DFT results

crystal, symmetry, case, functional, remark, result
"Al/Al(111), single adatom", -, -, RPBE, the same calculation in r2SCAN+rVV10 missed its lab check on metal adatoms, Eb of the adatom relative to the free atom (negative = bound) -2.454 eV
cubic ruthenium monosilicide, No. 221, "isolated [100] wire in vacuum, 0.47 nm in diameter,, 4 atoms per unit cell, composition Ru₂Si₂", r2SCAN, this method missed its lab check on elements' work functions, electron work function 3.96 eV
vacant O site in amorphous In–Ga oxide (In:Ga = 1:1), -, "N = 180 atoms, sample 8", r²SCAN + transition-state theory, a learned potential made the glass; not checked against measurements, "diffusion activation energy of the defect (charge state +2, 100–400 °C) 1.53 eV; log10 of the Arrhenius prefactor of the diffusivity in cm²/s for charge +2 between 100 and 400 °C -1.1"
Si–C bond oxidation by H₂SO₅ in aqueous solution for the Si(OH)₃-CH₃ cluster model of low-k organosilicate glass, -, "microsolvated by 3 additional waters, 1 M etchant with its components preassociated, oxidation via a stepwise route", ωB97M-V/C-PCM//B3LYP-D4, "this method missed its lab check; the change with temperature is unreliable; probably too high, as this functional overestimates saddles with a long O-O bond", log10 of the reaction rate per bond in 1/s from the Eyring equation at 80 °C with the preassociated etchant complex at 1 M -13.6; log10 of the reaction rate per bond in 1/s from the Eyring equation at 130 °C with the preassociated etchant complex at 1 M -11.6
(0001) surface of β-Si₃N₄ with NH₂ and NH coverages of 6.0 and 6.0 nm⁻², -, "N atom (in H7HfIN3Si; bonded to 2 H and Hf; accepting an H bond from N; one of 2 alike) of the adsorbed product of the step Hf-N-H* + SiH2I2 → Hf-N-SiH2I* + HI (earlier: HfCl4 binds at N-H and loses Cl as HCl, then NH3 replaces the grafted group's Cl with NH2, releasing HCl (three times)), adsorbate coverage of 0.67 per nm²", PBEsol ΔSCF on r²SCAN+rVV10 geometries, not checked against measurements; the product may have lower forms, N 1s binding energy shift relative to N bonded to 3 H in gas-phase NH₃ -4.65 eV
"Cl-doped amorphous In-Zn-O (one Cl_O, In:Zn = 1:1)", -, -, DD-PBE0, a learned potential made the glass; not checked against measurements; the sites that gave a value needn't be typical, "σ(ΔE_rxn) over sites for filling V_O from ½Cl₂ (q = 0 → +1, EF = EC) 0.44 eV; σ(ΔE_rxn) over sites for filling V_O from ½Cl₂ (q = +2 → +1, EF = EC) 0.57 eV"
amorphous InGaZnO_x (In/Ga/Zn molar ratio 4/1/1), -, "O atom (bonded to 3 In at 2.05 to 2.22 Å), pristine, quenched model 2", LAK on r²SCAN geometries, such values missed their lab check; a learned potential made the glass, ¹⁷O quadrupole coupling C_Q (eQV_zz/h) 5.22 MHz
parallel bilayer of HfS2 on H-MoTe2 midway between AbA BcA and AbA CaB stacking, -, "atomic planes listed from the bottom, A/B/C for anions, layers strained to share one in-plane unit cell", optB86b-vdW, "not checked against measurements; rough, as the gap is nearly or fully closed", electrostatic potential difference (vacuum above minus vacuum below) -302.8 mV